First-principles data

PdSe2 (Pa-3) was studied in LDA (VWN) (remark: doubtful: it includes the strain energy of another functional's geometry), where its E − E_1T equals 49.23 meV atom⁻¹.